bare Mo(110), ordered monolayer of the thiol C8H18S (R-SH → RS* + ½ H2, R = octyl)
functional: rev-vdW-DF2
remark: not checked against measurements; a small difference, which magnifies errors
differential reaction energy per molecule from 3.58 to 4.09 molecules/nm² (negative = favorable): -2.7 eV
differential reaction energy per molecule from 4.09 to 4.77 molecules/nm² (negative = favorable): -2.9 eV

clean Cu(111) surface, inhibitor layer of HCOOH (bound by HCOOH → CHO2* + ½ H2), supercell area of 1.48 nm²
functional: RPBE//r2SCAN+rVV10
remark: r2SCAN+rVV10 missed its lab check on layers' densities and losses
incremental reaction energy per molecule from 4.7 to 5.4 molecules per nm²: 0.32 eV
incremental reaction energy per molecule from 5.4 to 6.1 molecules per nm²: 0.88 eV
incremental reaction energy per molecule from 6.1 to 6.7 molecules per nm²: 1.22 eV
incremental reaction energy per molecule from 6.7 to 7.4 molecules per nm²: 1.48 eV

amorphous SiO2 surface bearing 4.1 OH groups per nm², inhibitor layer of (3-aminopropyl)triethoxysilane (bound by APTES + H* → SiC7H18NO2* + C2H6O), supercell area of 1.45 nm²
functional: r2SCAN+rVV10
remark: this method missed its lab check on layers' densities and losses; one patch of a glass that a learned potential made; the slab has a lower form
incremental reaction energy per molecule from 0 to 0.7 molecules per nm²: -1.39 eV
incremental reaction energy per molecule from 0.7 to 1.4 molecules per nm²: -1.30 eV
incremental reaction energy per molecule from 1.4 to 2.1 molecules per nm²: -0.19 eV

uncoated Cu2O(111) substrate, ordered monolayer of the alcohol C8H18O (R-OH → RO* + H*, R = octyl, H* on a surface anion)
functional: r2SCAN+rVV10 on rev-vdW-DF2 geometries
remark: not checked against measurements; a non-stoichiometric surface may be more stable; a small difference, which magnifies errors; at one density or more, not every molecule is bonded to the surface; at one density or more, protons moved, so the layer isn't quite the equation's product; at one density or more, includes a rearrangement of the surface
differential reaction energy per molecule from 3.23 to 4.84 molecules/nm² (negative = favorable): -1.5 eV

bare W(110), inhibitor layer of ethanethiol (bound by EtSH → C2H5S* + ½ H2), 1.48 nm² cell
functional: RPBE//r2SCAN+rVV10
remark: r2SCAN+rVV10 missed its lab check on layers' densities and losses; the full layer's count is a toss-up
incremental reaction energy per molecule from 5.4 to 6.1 molecules per nm²: -0.76 eV
incremental reaction energy per molecule from 6.1 to 6.7 molecules per nm²: 1.72 eV

clean (100) surface of TiN, inhibitor layer of trimethoxy(propyl)silane (bound by Si(nPr)(OMe)3 → SiC5H13O2* + CH3O*), supercell area of 1.78 nm²
functional: optB88-vdW//r2SCAN+rVV10
remark: r2SCAN+rVV10 missed its lab check on layers' densities and losses; its electronic state is in doubt
incremental reaction energy per molecule from 0 to 0.6 molecules per nm²: -1.81 eV
incremental reaction energy per molecule from 0.6 to 1.1 molecules per nm²: -2.04 eV
incremental reaction energy per molecule from 1.1 to 1.7 molecules per nm²: -1.72 eV
incremental reaction energy per molecule from 1.7 to 2.2 molecules per nm²: -0.05 eV

bare amorphous HfO2, inhibitor layer of aniline (bound by aniline → C6H6N* + H*), 1.19 nm² cell
functional: r2SCAN+rVV10
remark: this method missed its lab check on layers' densities and losses; one patch of a glass that a learned potential made
incremental reaction energy per molecule from 0 to 0.8 molecules per nm²: -2.03 eV
incremental reaction energy per molecule from 0.8 to 1.7 molecules per nm²: -2.08 eV
incremental reaction energy per molecule from 1.7 to 2.5 molecules per nm²: -0.92 eV

bare Ru(0001) surface, ordered monolayer of the phosphonic acid C11H25O3P (R-PO(OH)2 → RPO3H* + ½ H2, R = undecyl)
functional: BEEF-vdW on rev-vdW-DF2 geometries
remark: not checked against measurements; a small difference, which magnifies errors
differential reaction energy per molecule from 3.17 to 3.97 molecules/nm² (negative = favorable): -2.8 eV
differential reaction energy per molecule from 3.97 to 4.54 molecules/nm² (negative = favorable): -1.2 eV

clean α-Al2O3(0001) surface, ordered monolayer of the phosphonic acid C11H25O4P (R-PO(OH)2 → RPO3H* + H*, R = 11-hydroxyundecyl, H* on a surface anion)
functional: BEEF-vdW on rev-vdW-DF2 geometries
remark: not checked against measurements; a small difference, which magnifies errors; at one density or more, protons moved, so the layer isn't quite the equation's product; at one density or more, includes a rearrangement of the surface
differential reaction energy per molecule from 2.56 to 3.41 molecules/nm² (negative = favorable): -2.1 eV
differential reaction energy per molecule from 3.41 to 5.11 molecules/nm² (negative = favorable): -2.1 eV

amorphous Si3N4 with 4.3 NH2 and 4.3 NH per 100 Å² of surface, inhibitor layer of 1,2,4-triazole (bound by triazole + NH2* → C2H2N3* + NH3), supercell area of 1.16 nm²
functional: optB88-vdW//r2SCAN+rVV10
remark: r2SCAN+rVV10 missed its lab check on layers' densities and losses; one patch of a glass that a learned potential made; the slab has a lower form; this layer may not form
incremental reaction energy per molecule from 0 to 0.9 molecules per nm²: -0.57 eV
incremental reaction energy per molecule from 0.9 to 1.7 molecules per nm²: -0.45 eV
incremental reaction energy per molecule from 1.7 to 2.6 molecules per nm²: -0.18 eV
incremental reaction energy per molecule from 2.6 to 3.4 molecules per nm²: -0.04 eV
incremental reaction energy per molecule from 3.4 to 4.3 molecules per nm²: 0.04 eV